DFT results

1. hexagonal CaPt₅ (P6/mmm), single-crystalline, (101̄1) top surface, I ∥ [1̄21̄0], specularity parameter p = 0 at all surfaces: r²SCAN + a Boltzmann size-effect model (remark: not checked against measurements; its bulk resistivity comes from a calculation that missed its lab check) square-wire resistivity at 295 K and 5 nm linewidth 44.1 μΩ·cm, square-wire resistivity at 295 K and 10 nm linewidth 32.5 μΩ·cm, square-wire resistivity at 295 K and 20 nm linewidth 26.4 μΩ·cm
2. loss of F⁺ from gas-phase HfF₂Cl₂⁺ leaving neutral HfFCl₂: ωB97M-V//ωB97X-D3(BJ) (remark: not checked against measurements) fragmentation energy at 0 K 12.74 eV
3. rhombohedrally stacked H-MoTe₂ bilayer (AbA/BcB from bottom to top), under a normal load of 2 GPa, stacking sequence read from the bottom, uppercase = anion: LDA (remark: not checked against measurements) energy of the valence band top measured from the vacuum level above -4.851 eV, conduction band minimum relative to the top vacuum level -4.142 eV
4. amorphous Si₃N₄ with 4.3 NH₂ and 4.3 NH per 100 Å² of surface, reaction N-H* + SiH2I2 → N-SiH2I* + HI, in-plane cell area 1.16 nm², pressure of the gas 10 Pa: transition-state theory on optB88-vdW//r²SCAN+rVV10 (remark: r2SCAN+rVV10 missed its lab check on sticking probabilities; its edge-sharing tetrahedra may be unusually reactive; one patch of a glass that a learned potential made; the adsorbed by-product has given its proton to another atom; the adsorbed molecule has a nearly broken bond; the slab has a lower form) log10 of the net rate per site in s⁻¹ at 150 °C, ignoring competing reactions 4.0, log10 of the net rate per site in s⁻¹ at 250 °C, ignoring competing reactions 3.1, log10 of the net rate per site in s⁻¹ at 350 °C, ignoring competing reactions 2.3, log10 of the net rate per site in s⁻¹ at 450 °C, ignoring competing reactions 1.7